TaRh2Al3 (P4mm), at the lattice parameters of TaAg2Al3; LDA (remark: doubtful: a control may not isolate what it is meant to, or may not be quite as described); density of states within about 0.2 eV of the Fermi energy 0.495 states/eV per atom